Computed values

formula, symmetry, system, method, remark, ¹³C isotropic hyperfine parameter a_iso [MHz], "dipolar part of the ¹³C hyperfine interaction, (A∥ − A_iso)/2 [MHz]", local spin population from Voronoi analysis [electrons]
4H-SiC, P63mc, "Ti on Si's site next to interstitial H, 4H polytype, charge 0, spin 1/2, on the quasi-cubic site of Si, about Cs symmetry, nucleus: C with 4 Si at 1.89 to 1.91 Å, 5.15 Å from the atom with the most spin", DD-PBE0 on HSE06 geometries, this charge is never the stable one, 9.74, 1.12, 0.011